Simulation summary

PdAu (C2/m) / HSEsol / DOS within ~0.4 eV of EF: 0.483 states/eV per atom
rhombohedral Sc8C3N (R-3m), point defect V_Sc (q = 0) (next to 3 C), 24-atom simulation cell / HSE06 / DOS within ~0.4 eV of EF: 0.415 states/eV per atom
rhombohedral BaSr2Cu (R3m), point defect Ca_Sr (site 2 of 2), 1/14 substitution / r²SCAN / DOS within ~0.4 eV of EF: 0.995 states/eV per atom
Nb6MnAl (Pm-3), Cr substituting for Mn, 1 in 4 / r2SCAN+rVV10 / DOS within ~0.4 eV of EF: 0.739 states/eV per atom
trigonal ScU3Co6Ge2 (P3m1) / PBEsol+SOC / DOS within ~0.4 eV of EF: 1.349 states/eV per atom / maximum local spin moment: 0.694 Bohr magnetons / maximum absolute site-resolved orbital moment m_orb: 0.427 Bohr magnetons / energy relative to the composition-weighted average of U2Co3Ge and Sc2Co3Ge in their P63/mmc forms: 17.48 meV/atom
tetragonal Pd9CuIn2 (P4/mmm) / HISS / DOS within ~0.4 eV of EF: 0.481 states/eV per atom
trigonal MgCu8In3 (P3m1), point defect Ge_In (next to 12 Cu, 3 In and 1 Mg), 1/9 substitution / HISS / DOS within ~0.4 eV of EF: 0.166 states/eV per atom
HfZrBiSb (P-3m1), Sn substituting for Sb (next to 6 Zr), 1 in 8 / LDA+SOC / DOS within ~0.4 eV of EF: 0.397 states/eV per atom
Ti2InN MAX phase, point defect Sn_Ti, 1/16 substitution / LDA / DOS within ~0.4 eV of EF: 0.524 states/eV per atom
tetragonal ZrTaIr6 (P4/mmm), point defect V_Ir (q = 0) (site 1 of 2), 32-atom simulation cell / rMS-RPBEl / DOS within ~0.4 eV of EF: 0.648 states/eV per atom
trigonal Ti3ZnCN (P-3m1) / HSE06 / DOS within ~0.4 eV of EF: 0.319 states/eV per atom
tetragonal CuHfP2 (P4/nmm), point defect Ag_Cu, 1/8 substitution / PBEsol / DOS within ~0.4 eV of EF: 0.288 states/eV per atom
monoclinic Ba6NO3F2 (C2/m), point defect V_O (q = 0) (site 1 of 2), 36-atom simulation cell / HSE06 / DOS within ~0.4 eV of EF: 0.211 states/eV per atom
orthorhombic BaIrO2 (Cmcm) / HSE06 / DOS within ~0.4 eV of EF: 0.273 states/eV per atom
hexagonal HfCo6Si6 (P6/mmm) / r²SCAN / DOS within ~0.4 eV of EF: 0.511 states/eV per atom
LaNi2Al3 (P6/mmm), Sr substituting for La, 1 in 9 / PBEsol / DOS within ~0.4 eV of EF: 0.648 states/eV per atom
Sr2PtPd3Ga4 (P-4m2), Pb substituting for Ga (site 1 of 3), 1 in 16 / PBEsol / DOS within ~0.4 eV of EF: 0.510 states/eV per atom
trigonal Ta2MoSe4Te2 (P3m1) / HSE12s / DOS within ~0.4 eV of EF: 0.495 states/eV per atom
tetragonal ordered In0.5Ga0.375Al0.125Se (P-42m), point defect V_In (q = 0), 32-atom simulation cell / PBEsol (remark: doubtful: a reported test of magnetic order or of stability may not show what is said of it) / DOS within ~0.4 eV of EF: 0.216 states/eV per atom
monoclinic Zr2S3 (C2/m), point defect V_Zr (q = 0) (site 1 of 3), 30-atom simulation cell / TM / DOS within ~0.4 eV of EF: 0.373 states/eV per atom
tetragonal Y2CuZnAs2O2 (P-4m2), point defect Cu_Y (q = 0), 32-atom simulation cell / optB88-vdW / DOS within ~0.4 eV of EF: 0.336 states/eV per atom
orthorhombic Sc3PdO (Cmcm), point defect N_O, 1/6 substitution / PBEsol / DOS within ~0.4 eV of EF: 0.807 states/eV per atom
tetragonal Ba2IrO4 (I4/mmm) / MS1 / DOS within ~0.4 eV of EF: 0.458 states/eV per atom
TaW2MoS8 (P1) / HSE06+D3(BJ) / DOS within ~0.4 eV of EF: 0.181 states/eV per atom
hexagonal CaCu2Zn9 (P6/mmm), point defect Al_Zn (8-fold site), 1/27 substitution / r2SCAN+D3(BJ) / DOS within ~0.4 eV of EF: 0.223 states/eV per atom
hexagonal MgZr4InC2 (P-6m2), point defect Sn_In, 1/4 substitution / OFR2 / DOS within ~0.4 eV of EF: 0.534 states/eV per atom
rhombohedral WSn3S4Se4 (R3m) / PBEsol / DOS within ~0.4 eV of EF: 0.434 states/eV per atom
hexagonal TaNi6Zn (P-6m2), point defect Zn_Ni (q = 0) (site 1 of 2), 24-atom simulation cell / PBEsol (remark: doubtful: the average over energy may be far from the value at the Fermi level itself, and can even change the other way) / DOS within ~0.4 eV of EF: 0.593 states/eV per atom
cubic Ti3Cu2O (P4132), point defect V_Ti (q = 0), 24-atom simulation cell / vdW-DF3-opt1 / DOS within ~0.4 eV of EF: 0.929 states/eV per atom
tetragonal Sr2IrPt3Ge4 (P-4m2), point defect Ge_i (q = 0), 30-atom simulation cell / PBEsol / DOS within ~0.4 eV of EF: 0.427 states/eV per atom
cubic YScAl4 (F-43m) / r2SCAN+SOC / DOS within ~0.4 eV of EF: 0.511 states/eV per atom
orthorhombic Ba5Bi3O (Fmmm) / PBEsol / DOS within ~0.4 eV of EF: 0.194 states/eV per atom